First-principles data

| formula | symmetry | system | expt. | theory | remark | result |
|---|---|---|---|---|---|---|
| InKS₂ | R3m, No. 160 | - | - | DFT-r2SCAN | doubtful | electron effective mass 0.24 m_0 |
| Ta₃As | Pm3̄n, No. 223 | - | - | HSEsol | - | average DOS within approximately ±0.2 eV of the Fermi level 0.305 states/eV per atom; G_H 104.5 GPa; Young's modulus (Voigt–Reuss–Hill average) 270.2 GPa; elastic modulus C11 407.6 GPa; elastic modulus C12 121.3 GPa; elastic modulus C44 84.55 GPa |
| MnB₂ | Cmmm, No. 65 | - | MnB2 (P6/mmm): saturation moment per atom 0.19 μB (per Mn atom, corrected for Mn3B4 impurity) | DFT-HSE06 | not the ground state; doubtful: it relaxed to a cell whose proportions differ from the given one's by over 8% | net magnetic moment μ 1.3 Bohr magnetons per atom |
| Ta2SiC | P63/mmc | on the lattice of Ta2GaC | - | OFR2 | - | average DOS within approximately ±0.2 eV of the Fermi level 0.508 states/eV per atom |
| YScV2O8 | I-4 | - | - | DFT-r2SCAN | - | density ρ 4.533 g/cm^3; average distance from each atom to its closest neighbor 1.816 angstrom; unit-cell parameter a 4.941 angstrom; cell parameter along the c axis 10.91 angstrom; mean nearest-neighbour (NN) distance of scandium for a coordination number of 8 2.259 angstrom; mean nearest-neighbour (NN) distance of yttrium for a coordination number of 8 2.339 angstrom |
| Al₂Ga₃InP₆ | Cm, No. 8 | - | - | DFT-PBEsol | - | minimum optical phonon frequency ω_min at the Γ point (imaginary modes negative) 56.74 1/cm; relative permittivity ε_r (electronic contribution, averaged over directions) 9.922; static refractive index n(0) averaged over directions 3.150 |
| CdGeSe₂ | P4/mmm, No. 123 | - | - | vdW-DF2 | - | Debye characteristic temperature from elastic data 250.1 K |
| half-Heusler CoZrAs | - | (001) biaxial strain, ε = +2.4% | - | DFT-PBEsol | - | calculated minimum direct band gap 1.833 eV |
| perovskite TaKO₃ | - | +3.6% shear, axes [110] and [001] | unstrained TaKO3 (perovskite, Pm-3m): band gap 3.5 eV (approximate) | DFT-HSE06 | - | calculated bandgap energy 3.4 eV |
| CuZrGe | P6₃/mmc, No. 194 | - | - | AM05 | doubtful: it includes the strain energy of another functional's geometry | formation energy -0.6 eV/atom |
| CdTi2C | Cm | - | - | DFT-PBEsol | - | average DOS within approximately ±0.4 eV of the Fermi level 0.680 states/eV per atom; highest Γ-point phonon frequency of the simulation cell 674.9 1/cm |
| TiHf₂Zr₃Ge₂Si | Amm2, No. 38 | - | - | rMS-RPBEl | - | formation energy -0.8 eV/atom |
| In₂BP₃ | I4̄m2, No. 119 | - | - | AM05 | doubtful | electron effective mass 0.29 m_0 |
| Na2TlNbO4 | I-42m | -2% biaxial strain in the (001) plane | - | DFT (LDA) | - | strain energy 3.370 meV/atom; ⟨σ_∥⟩ (tension positive) -1.677 GPa |
| ordered Zn₀.₅Cd₀.₅Se | P3m1, No. 156 | (2+2) SL | - | Stillinger-Weber (force field) | - | mean atomic volume 25 A^3/atom |
| Hf₂N₂Te | Immm, No. 71 | - | - | DFT-PBEsol | - | minimum optical phonon frequency ω_min at the Γ point (imaginary modes negative) 23.47 1/cm |
| chalcopyrite BeSiAs₂ | I4̄2d, No. 122 | - | - | PET-OMAD-S (machine-learned potential) | - | G_H 51.66 GPa; Young's modulus (Voigt–Reuss–Hill average) 126.4 GPa; elastic modulus C11 123.2 GPa; elastic modulus C12 51.54 GPa; elastic modulus C13 52.91 GPa; elastic modulus C33 125.4 GPa |
| RbSrBi | P4/nmm | - | - | DFT-PBEsol | doubtful | reciprocal of the direction-averaged inverse hole effective mass 0.980 m_0 |
| Ag2PbSiTe4 | I-42m | - | - | DD-RSH-CAM | - | calculated bandgap energy 0.8 eV |
| ordered MoS₁.₅Te₀.₅ | Pm, No. 6 | - | - | r2SCAN+D3(BJ) | - | electron effective mass 0.69 m_0 |
| AlCuNiTi | F4̄3m, No. 216 | (001) biaxial strain, ε = +1% | - | HSE12s | - | calculated bandgap energy 0.0 eV |
| Cu₂Sc₂C | R3̄m, No. 166 | - | - | DFT-r2SCAN | - | mean atomic volume 15 A^3/atom |
| CdPbSrO₂Br₂ | Cm, No. 8 | - | - | DFT-r2SCAN | - | calculated bandgap energy 3.2 eV |
| Pb₂AuNi | P3̄m1, No. 164 | (101̄0) biaxial strain, ε = -3.6% | - | DFT-HSE06 | doubtful | strain energy 15.26 meV/atom |
| Ca6SeTe3S2 | C2 | - | - | DFT-PBEsol | - | relative permittivity ε_r (electronic contribution, averaged over directions) 6.243; static refractive index n(0) averaged over directions 2.498 |
| Mo₂BaK₂O₈ | R3̄m, No. 166 | +1% uniaxial deformation along [11̄00] | - | DFT-r2SCAN | - | unit-cell parameter a 6.040 angstrom; cell parameter along the c axis 21.37 angstrom; density ρ 3.979 g/cm^3; average distance from each atom to its closest neighbor 1.983 angstrom; minimum first-shell distance around K 2.678 angstrom; largest K–ligand distance in the first coordination shell 3.148 angstrom |
| MgInF₃ | Pm3̄m, No. 221 | - | - | vdW-DF-cx | - | calculated minimum direct band gap 3.128 eV |
| SnOsNbLi | F4̄3m, No. 216 | - | - | N12 | without LO-TO splitting | top zone-centre optical mode 437 1/cm |
| zincblende MgTe | - | (001) biaxial strain, ε = +2.4% | unstrained MgTe (β, wurtzite, P63mc): static permittivity 6.1 | DFT-PBEsol | - | static dielectric constant 8 |
| L12 AgPt₃ | - | +2% uniaxial deformation along [110] | - | DFT-PBEsol | - | minimum optical phonon frequency ω_min at the Γ point (imaginary modes negative) 116.1 1/cm |
| CuLuSi | P6₃mc, No. 186 | ε_biax = +3% in the (0001) plane, all other strains zero | - | r2SCAN+SOC | - | calculated bandgap energy 0.0 eV |
| kesterite ZnAg₂GeS₄ | - | - | - | DFT-r2SCAN | - | static dielectric constant 9 |